Calculated properties

| formula | case | theory | remark | result |
|---|---|---|---|---|
| interstitial carbon at the commensurate interface between tetragonal-phase MoSi$_2$(110) and silicon-terminated 3C-SiC(111) | site of lowest segregation energy, one solute atom per 0.71 nm², near-coincidence match of 4:9 surface cells, in-plane rotation 0.1°, misfit accommodated by straining SiC -2% and -2.3% | DFT (r2SCAN) | an idealized interface, with no sites tried inside the SiC | distance from the C solute to the nearest Si atom 1.79 Å; distance from the C solute to the nearest Mo atom 2.43 Å; Q$_{Bader}$(C solute) -2.62 e; site volume of the C solute from Voronoi tessellation 10.5 Å3 |
| C_Si substitutional defect at the (011) twin boundary in C54-type TiSi$_2$ | most stable site, one solute atom per 1.13 nm², with a the shortest axis and c the longest | DFT (r2SCAN) | - | distance from the C solute to the nearest Si atom 1.92 Å; distance from the C solute to the nearest Ti atom 2.41 Å; Q$_{Bader}$(C solute) -1.86 e; site volume of the C solute from Voronoi tessellation 12.6 Å3 |
| interstitial C at the coincidence interface of tetragonal WSi2(110) with Si-terminated 3C-SiC(111) | most stable site, one solute atom per 0.71 nm², matched at 4:9 surface cells, rotated by 0.2°, SiC strained by -1.7% and -2.5% | DFT (r2SCAN) | an idealized interface, with no sites tried inside the SiC | distance from the C solute to the nearest Si atom 1.81 Å; distance from the C solute to the nearest W atom 2.38 Å; Q$_{Bader}$(C solute) -2.61 e; site volume of the C solute from Voronoi tessellation 10.6 Å3 |
| interstitial C segregated to the (103)[010] STGB of C11b-structured WSi$_2$ | lowest-energy site, one solute atom per 1.00 nm² | DFT (r2SCAN) | - | distance from the C solute to the nearest Si atom 1.88 Å; distance from the C solute to the nearest W atom 2.20 Å; Q$_{Bader}$(C solute) -2.63 e; site volume of the C solute from Voronoi tessellation 8.8 Å3 |